r2SCAN+SOC run on BaSr3O4 in Pm-3m finished: calculated Eg = 2.81 eV
PET-OMat-S (machine-learned potential) run on MnCd2 in P4/mmm, tetragonal (remark: not the ground state) finished: incompressibility = 45 GPa